Formula  Case  Method  Remark  Result
SiH3 on α-cristobalite SiO2(101) with 4.9 single silanols per nm²  intact molecule, surface coverage 0.61 nm^-2  r2SCAN+rVV10  -  adsorption-induced deformation energy of the surface 0.00 eV; E_def(adsorbate) 0.00 eV; interaction energy between the deformed adsorbate and the deformed surface -0.21 eV; nonlocal vdW term of the adsorption energy -0.12 eV; zero-point energy change upon adsorption (ΔZPE) 0.03 eV; highest-frequency harmonic mode of the adsorbate 2242 cm⁻¹
HfCl4 adsorbate on the clean (10-10) surface of ruthenium  intact molecule, surface coverage 1.09 nm^-2  r2SCAN+rVV10  -  adsorption-induced deformation energy of the surface 0.22 eV; E_def(adsorbate) 3.29 eV; interaction energy between the deformed adsorbate and the deformed surface -8.03 eV; nonlocal vdW term of the adsorption energy -0.87 eV; zero-point energy change upon adsorption (ΔZPE) 0.02 eV; highest-frequency harmonic mode of the adsorbate 287 cm⁻¹
AsH3 adsorbed on bare α-Al2O3(0001)  coverage 0.73 per nm², intact  r2SCAN+rVV10  -  adsorption-induced deformation energy of the surface 0.17 eV; E_def(adsorbate) 0.08 eV; interaction energy between the deformed adsorbate and the deformed surface -1.04 eV; nonlocal vdW term of the adsorption energy -0.15 eV; zero-point energy change upon adsorption (ΔZPE) 0.06 eV; highest-frequency harmonic mode of the adsorbate 2288 cm⁻¹
Ru(EtCp)2 adsorbed on TiN(111), with a full layer of O in the places of the next N, and H on one O in three  coverage 0.62 per nm², intact  r2SCAN+rVV10  an idealized termination  adsorption-induced deformation energy of the surface 0.02 eV; E_def(adsorbate) 0.09 eV; interaction energy between the deformed adsorbate and the deformed surface -1.28 eV; nonlocal vdW term of the adsorption energy -0.72 eV